Computed values

YPd2Be5 (space group C2/m)
functional: DFT-r2SCAN
net magnetization: 0.0 μB/atom

RbVB2O6 (space group Cc)
functional: DFT (LDA)
net magnetization: 0.0 μB/atom

trigonal SnSb2 (space group P-3m1)
functional: DFT-PBEsol
net magnetization: 0.0 μB/atom

rhombohedral Mg3MoO6 (space group R3)
functional: r2SCAN+U
net magnetization: 0.0 μB/atom

NbFeIr2 (space group P4/mmm)
functional: DFT-r2SCAN
net magnetization: 0.0 μB/atom

orthorhombic Y2MgNi2 (space group Cmmm)
functional: DFT-PBE
net magnetization: 0.0 μB/atom

rhombohedral Sr3Mg2Au2Te2 (space group R-3m)
functional: r2SCAN+rVV10
net magnetization: 0.0 μB/atom

cubic LiTlO2 (space group Fd-3m)
functional: DFT-r2SCAN
net magnetization: 0.0 μB/atom

La4Si3 (space group Cmcm)
functional: DFT-r2SCAN
net magnetization: 0.0 μB/atom

monoclinic Li2Cd2GePo5 (space group C2)
functional: DFT-HSE06
net magnetization: 0.0 μB/atom

arsenolite (As4O6) (space group Fd-3m)
functional: DFT-r2SCAN
net magnetization: 0.0 μB/atom

orthorhombic AgGe2P3 (space group Imm2)
functional: HSE06+D3
net magnetization: 0.0 μB/atom

Sr2Pt (space group R-3m)
functional: DFT-PBEsol
net magnetization: 0.0 μB/atom

wurtz-stannite Li2CdGeO4
functional: r2SCAN+rVV10
net magnetization: 0.0 μB/atom

tetragonal CrCl2 (space group P42/mnm)
functional: r2SCAN+rVV10
net magnetization: 0.0 μB/atom

K2UZrO6 (space group Fm-3m)
functional: DFT (LDA)
net magnetization: 0.0 μB/atom